| Crystal | Space group | Case | Functional | Remark | ΔH<sub>f</sub> [eV/atom] |
|---|---|---|---|---|---|
| Mn-Ni-Al compound MnNi<sub>2</sub>Al<sub>5</sub> | I4/mmm | - | SOGGA | - | -0.41 |
| MnNi<sub>2</sub>P (manganese nickel phosphide) | P4/mmm | - | PET-OMat-S (machine-learned potential) | - | -0.26 |
| U<sub>3</sub>Si<sub>2</sub>Ge<sub>2</sub> | I4/mmm | - | r2SCAN | doubtful: it includes the strain energy of another functional's geometry | -0.18 |
| Cr<sub>2</sub>TiW<sub>2</sub>N<sub>5</sub> (chromium titanium tungsten nitride) | P3m1 | 5% unlike-species pairs, P3m1 ordering | PBEsol | - | -0.81 |
| Hg2Cd3Te5 | R3m | - | SOGGA | - | -0.24 |
| Pb<sub>3</sub>SnSe<sub>2</sub>Te<sub>2</sub> | P4/mmm | - | PET-OMat-S (machine-learned potential) | - | -0.43 |
| MgTi3Ir4 | R-3m | - | r2SCAN | - | -0.85 |
| ordered Ba<sub>0.5</sub>Sr<sub>0.5</sub>InP | P-3m1 | - | r2SCAN | - | -0.80 |